Simulation summary

| Formula | System | Method | Remark | Result |
|---|---|---|---|---|
| bare Ru(0001) slab | reaction CCTBA → C12H9Co2O6* + H* (by C-H scission; CCTBA = dicobalt hexacarbonyl tert-butylacetylene) at a full inhibitor layer of (dimethylamino)trimethylsilane (bound by SiMe3(NMe2) → SiC5H14N* + ½ H2; 1.9 per nm²), less one molecule per cell,, simulation cell cross-section 1.57 nm² | rev-vdW-DF2//r2SCAN+rVV10 | not checked against measurements; an unconfirmed saddle | transition-state energy (relative to the separated reactants) -6.51 eV; activation barrier (from the adsorbed state) 0.16 eV; shift of the transition-state energy by the inhibitor (inhibited less uninhibited surface, each at its best site) -0.40 eV |
| bare Cu(110) slab | reaction Ru(tmm)(CO)3 → C7H5O3Ru* + H* (by C-H scission; Ru(tmm)(CO)3 = tricarbonyl(trimethylenemethane)ruthenium), simulation cell cross-section 1.08 nm² | optB88-vdW//r2SCAN+rVV10 | r2SCAN+rVV10 missed its lab check on barriers; a higher saddle may lie on the way | transition-state energy (relative to the separated reactants) -0.90 eV |
| clean, unfunctionalized surface of amorphous HfO2 | reaction [C6H5N]H* + HfCl4 → [C6H5N]HfCl3* + HCl at a full inhibitor layer of aniline (bound by aniline → C6H6N* + H*; 1.7 per nm²), less one molecule per cell,, simulation cell cross-section 1.19 nm² | ωB97M-V//r2SCAN+rVV10 | not checked against measurements; from a constrained structure, not a true saddle; one patch of a glass that a learned potential made; the reference layer relaxed to a lower form; the true top may be higher | transition-state energy (relative to the separated reactants) -1.33 eV; activation barrier (from the adsorbed state) 2.09 eV |
| bare TiN(100) surface | reaction [C4H7O2]* + Ru(tmm)(CO)3 → [C4H7O2]Ru(tmm)(CO)2* + CO (Ru(tmm)(CO)3 = tricarbonyl(trimethylenemethane)ruthenium) at a full inhibitor layer of butanoic acid (bound by nPrCOOH → C4H7O2* + ½ H2; 5.6 per nm²), less one molecule per cell,, simulation cell cross-section 1.78 nm² | rev-vdW-DF2//r2SCAN+rVV10 | not checked against measurements; from a constrained structure, not a true saddle | transition-state energy (relative to the separated reactants) 4.45 eV |